[DD-PBE0] Cl on O's site in amorphous In-Ga-Zn oxide (In:Ga:Zn = 1:1:2), at an O site originally bonded to Zn at 1.94 Å, Zn at 2.00 Å, In at 2.12 Å, Ga at 2.14 Å (remark: a learned potential made the glass; not checked against measurements; one site in one model; includes a lasting rearrangement of the glass): ΔE for filling V_O with ½Cl2 (q = 0 → +1, EF = E_CBM, negative if favorable) = -1.53 eV, ΔE for filling V_O with ½Cl2 (q = +2 → +1, EF = E_CBM, negative if favorable) = -3.53 eV
[HSE06] N on O's site in amorphous Ga-Zn oxide (Ga:Zn = 1:1), at an O site originally bonded to Ga at 1.86 Å, Ga at 1.87 Å, Zn at 1.93 Å (remark: a learned potential made the glass; not checked against measurements, and a related check on crystals missed; one site in one model): ΔE for filling V_O with ½N2 (q = 0 → -1, EF = E_CBM, negative if favorable) = 0.12 eV, ΔE for filling V_O with ½N2 (q = +2 → -1, EF = E_CBM, negative if favorable) = -1.18 eV